Computed values

With a search for surface states (r2SCAN), we obtain for ZnBeSi2N4 [I-4] (face: (1 1 0), atoms: as cut) a calculated part of the gap that surface states fill of 2.92 eV, a calculated reach of filled surface states into the gap of 1.04 eV and a calculated reach of empty surface states into the gap of 1.88 eV. Calculations on InSbTe [Pnma] (face: (1 0 1)) with a search for surface states (r2SCAN+rVV10) yield a calculated part of the gap that surface states fill of 0.25 eV, a calculated reach of filled surface states into the gap of 0.11 eV and a calculated reach of empty surface states into the gap of 0.13 eV. Calculations on CaTaO$_{2}$N [Pmc2$_{1}$] (face: (1 0 0)) with a search for surface states (r2SCAN) (remark: may differ on a face or cut of like energy) yield a calculated part of the gap that surface states fill of 0.93 eV, a calculated reach of filled surface states into the gap of 0.93 eV and a calculated reach of empty surface states into the gap of 0.00 eV. Calculations on pyrochlore Y2Ti2O7 [Fd-3m] (face: (1 1 0), atoms: as cut) with a search for surface states (r2SCAN) yield a calculated part of the gap that surface states fill of 3.28 eV. With a search for surface states (r2SCAN+rVV10), we obtain for chalcopyrite MgSiP2 [I-42d] (face: (1 0 2)) a calculated part of the gap that surface states fill of 0.60 eV, a calculated reach of filled surface states into the gap of 0.28 eV and a calculated reach of empty surface states into the gap of 0.33 eV. With a search for surface states (r2SCAN+rVV10), we obtain for Cu$_{2}$ZnSnTeSe$_{3}$ [P1] (remark: may differ on a face or cut of like energy; a narrow gap among heavy atoms, without spin-orbit coupling) a calculated part of the gap that surface states fill of 0.12 eV. Calculations on Be2GeSiN4 [Pc] with a search for surface states (r2SCAN) (remark: may differ on a face or cut of like energy) yield a calculated part of the gap that surface states fill of 2.25 eV, a calculated reach of filled surface states into the gap of 0.28 eV and a calculated reach of empty surface states into the gap of 1.97 eV. Calculations on hexagonal InGaO$_{3}$ (face: (1 1 0)) with a search for surface states (r2SCAN+rVV10) yield a calculated part of the gap that surface states fill of 0.27 eV, a calculated reach of filled surface states into the gap of 0.00 eV and a calculated reach of empty surface states into the gap of 0.27 eV. Calculations on CuInTeS [Cc] with a search for surface states (r2SCAN) (remark: may differ on a face or cut of like energy; a narrow gap among heavy atoms, without spin-orbit coupling) yield a calculated part of the gap that surface states fill of 0.00 eV, a calculated reach of filled surface states into the gap of 0.00 eV and a calculated reach of empty surface states into the gap of 0.00 eV. With a search for surface states (r2SCAN), we obtain for barium zinc oxide (Ba$_{3}$ZnO$_{4}$) [Pnma] (remark: may differ on a face or cut of like energy) a calculated part of the gap that surface states fill of 1.44 eV, a calculated reach of filled surface states into the gap of 0.06 eV and a calculated reach of empty surface states into the gap of 1.38 eV. With a search for surface states (r2SCAN), we obtain for rock-salt BaO [Fm-3m] (face: (1 0 0), atoms: as cut) a calculated part of the gap that surface states fill of 0.27 eV, a calculated reach of filled surface states into the gap of 0.27 eV and a calculated reach of empty surface states into the gap of 0.00 eV. With a search for surface states (r2SCAN), we obtain for hafnium tin oxide (HfSnO$_{4}$) [P2/c] (remark: may differ on a face or cut of like energy) a calculated part of the gap that surface states fill of 1.33 eV, a calculated reach of filled surface states into the gap of 0.60 eV and a calculated reach of empty surface states into the gap of 0.72 eV.